{"formula": "Co2Cu3Mo", "sg": "P-6m2, no. 187", "xc": "MACE-MPA-0 (machine-learned potential)", "shear modulus (Hill average) [GPa]": 51.61, "Young's modulus (Hill average) [GPa]": 140.9, "elastic constant C11 [GPa]": 273.9, "elastic constant C12 [GPa]": 193.3, "elastic constant C13 [GPa]": 93.51, "elastic constant C33 [GPa]": 278.4}
{"formula": "Hf2GeSiO8", "sg": "P2/m, no. 10", "xc": "MACE-MPA-0 (machine-learned potential)", "shear modulus (Hill average) [GPa]": 114.6, "Young's modulus (Hill average) [GPa]": 290.6, "Poisson's ratio (Hill average)": 0.268, "longitudinal speed of sound in a polycrystal [km/s]": 6.909, "transverse speed of sound in a polycrystal [km/s]": 3.889, "elastic Debye temperature [K]": 584.7}
{"formula": "MgPbSSe", "sg": "R-3m, no. 166", "xc": "PET-MAD-S 1.6 (machine-learned potential)", "shear modulus (Hill average) [GPa]": 34.09, "Young's modulus (Hill average) [GPa]": 86.03, "elastic constant C11 [GPa]": 95.62, "elastic constant C12 [GPa]": 36.40, "elastic constant C13 [GPa]": 42.00, "elastic constant C33 [GPa]": 112.9}
{"formula": "HfY4N5", "sg": "I4/m, no. 87", "xc": "PET-MAD-S 1.6 (machine-learned potential)", "shear modulus (Hill average) [GPa]": 133.1, "Young's modulus (Hill average) [GPa]": 314.9, "elastic constant C11 [GPa]": 347.0, "elastic constant C12 [GPa]": 76.94, "elastic constant C13 [GPa]": 73.55, "elastic constant C33 [GPa]": 349.1}
{"formula": "Mo3W2Nb4", "sg": "P-3m1, no. 164", "xc": "PET-OMat-S (machine-learned potential)", "shear modulus (Hill average) [GPa]": 71.92, "Young's modulus (Hill average) [GPa]": 194.9, "elastic constant C11 [GPa]": 313.9, "elastic constant C12 [GPa]": 173.2, "elastic constant C13 [GPa]": 184.5, "elastic constant C33 [GPa]": 305.1}
{"formula": "CdPb4S3Se2", "sg": "R3m, no. 160", "xc": "SevenNet-l3i5 (machine-learned potential)", "shear modulus (Hill average) [GPa]": 18.85, "Young's modulus (Hill average) [GPa]": 49.74, "elastic constant C11 [GPa]": 71.32, "elastic constant C12 [GPa]": 39.07, "elastic constant C13 [GPa]": 34.33, "elastic constant C33 [GPa]": 58.50}
{"formula": "AuIr5", "sg": "Cmmm, no. 65", "xc": "SevenNet-l3i5 (machine-learned potential)", "shear modulus (Hill average) [GPa]": 72.01, "Young's modulus (Hill average) [GPa]": 197.7, "Poisson's ratio (Hill average)": 0.373, "longitudinal speed of sound in a polycrystal [km/s]": 4.093, "transverse speed of sound in a polycrystal [km/s]": 1.843, "elastic Debye temperature [K]": 250.3}
{"formula": "HgCd5S4Se2", "sg": "P3m1, no. 156", "xc": "SevenNet-0 (machine-learned potential)", "shear modulus (Hill average) [GPa]": 13.79, "Young's modulus (Hill average) [GPa]": 37.73, "elastic constant C11 [GPa]": 67.05, "elastic constant C12 [GPa]": 41.08, "elastic constant C13 [GPa]": 34.49, "elastic constant C33 [GPa]": 75.26}